Computed values

When the Sn-Mn pair (Sn_Ga–Mn_Ga) in alpha-gallium nitride (charge 0, spin 5/2, about C1 symmetry, nucleus: Ga with 4 N at 1.90 to 1.98 Å, 3.23 Å from the atom with the most spin, the lower in isotropic coupling's size of 2 such) is calculated with PBEsol on HSE06 geometries (remark: the isotropic part lacks core polarization), the ⁶⁹Ga isotropic hyperfine coupling is 12.7 MHz and the Ga-69 dipolar hyperfine constant A_dip (A∥ = A_iso + 2A_dip) is 0.72 MHz.
We ran HSE06 on the Zn-Mg pair (Zn_Ga–Mg_Ga) in monoclinic gallium oxide (charge 0, spin 1, on the Ga site with 4 O at a mean 1.84 Å and the Ga site with 6 O at a mean 2.00 Å, about C1 symmetry, nucleus: Ga with 4 O at 1.81 to 1.89 Å, 1.89 Å from the atom with the most spin) (remark: the ground state is unsure; the isotropic part lacks core polarization) and found that its ⁶⁹Ga isotropic hyperfine coupling is -37.7 MHz and its Ga-69 dipolar hyperfine constant A_dip (A∥ = A_iso + 2A_dip) is -0.57 MHz.